Task: estimate the r2SCAN result for a Ga atom (with a share of the trapped electrons; neighbours O at 1.86, 1.93 and 2.11 Å; H at 2.04 Å; nearest metal Ga at 2.44 Å; 1.5 Å from the defect) at an O vacancy holding one H (charge -1; as H on metal; the missing O was bonded to 3 Ga; nearest metals Ga at 1.5 Å, Ga at 1.7 Å, Ga at 2.2 Å, Ga at 2.9 Å and Ga at 3.4 Å) in amorphous Ga2O3 (remark: not checked against measurements; a learned potential made the glass; metals trap two of the electrons, and in HSE06 such forms are almost never as stable as charge +1; includes a lasting rearrangement of the glass; without the cell's charged background, about 0.2 eV higher per unit of positive charge; with the core hole its sign may differ).
Answer: initial-state Ga 1s binding energy relative to the average for gallium in the defect-free film 0.10 eV and initial-state Ga 1s core-level shift (CLS) from the same atom's binding energy in the pristine structure 0.21 eV

Q: What does optB86b-vdW give for a stack of MoS2, WS2 and WS2 (bottom to top) in AbA CaC BcB stacking (sites lettered from the bottom, anions in capitals, strained to a common lattice) (remark: not checked against measurements)?
A: The VBM energy with the top-side vacuum level set to zero is -5.363 eV and the conduction band edge E_c relative to the vacuum level on the upper side is -4.231 eV.

Q: What does r²SCAN on r²SCAN+rVV10 geometries give for a free-standing (100) slab of tetragonal (P42/nmc) Hf0.5Zr0.5O2 with 8 cation layers (indexed with a = 3.6 Å, b = 3.6 Å, c = 5.2 Å, alternating Hf/Zr layers, coverage of 5 H2O per 37 Å² surface cell on each side) (remark: the same calculation in r2SCAN+rVV10 missed its lab check; rough, as the bare film leaves this phase)?
A: The reaction energy per H2O taken up by the bare film (negative if exothermic) is -0.972 eV.

Task: estimate the HSE06 ΔSCF on r²SCAN+rVV10 geometries result for a surface Hf atom (bonded to 7 O, and to F of the adsorbate; 4.4 Å below the adsorbate-free surface's top heavy atom; one of 2 alike) beside reacted ClF3 (split into ClF (with no bond to the surface) and 2 × F (on Hf)) on amorphous HfO2 surface with OH at an areal density of 6.7 nm⁻² (coverage 0.84 × 10¹⁴ cm⁻²) (remark: its lab check passed, but had no case like this; one small patch, and a learned potential made the glass; its calibration, in a metal, may not carry over; other products may be lower; less sure for a transition metal in a compound).
Answer: Hf 4f7/2 core-electron binding energy (CEBE) from the adsorbate-free substrate's vacuum level on a scale anchored to one measured line 20.63 eV